Computed values

1. RbTlBr2 in #123: r2SCAN + spin-orbit coupling VB spin splitting 0.00 meV, k-linear spin-splitting coefficient of the valence band 0.00 eV Å, spin-splitting energy ΔE (CB) 0.00 meV, CB spin-splitting coefficient α 0.00 eV Å
2. Ti2Co3Si in #194: r²SCAN magnitude of e²qQ/h at the Co site 27.0 MHz, position of the highest-frequency peak in the cobalt NQR spectrum 5.45 MHz, Vzz(Si) -2.48 ×10²¹ V/m², silicon electric field gradient (EFG) asymmetry parameter 0.00
3. K4BaPu3O12 in #229: r²SCAN electron band mass 3.40 m₀
4. Li6GeO4Br2 in #216: r²SCAN energy offset between the first and second valence bands 0.00 eV